{"compound": "C9H10O4", "space_group": "P21", "method": "r2SCAN+rVV10", "m_e* [m0]": 7.30}
{"compound": "hexagonal Ir₃LaGe₂", "space_group": "P6/mmm", "method": "DFT (r2SCAN)", "interband contribution to ε_2 at 3 eV": 10, "interband contribution to ε_2 at 5 eV": 8.4}
{"compound": "monoclinic CF₄", "space_group": "C2/c", "method": "r2SCAN+rVV10", "electron effective mass in a direction tilted 13 degrees from the c axis [m0]": 0.66, "electron mass transverse to that direction [m0]": 0.67}
{"compound": "monoclinic C₂H₆O", "space_group": "Pc", "method": "r2SCAN+rVV10", "m_e* [m0]": 2.70}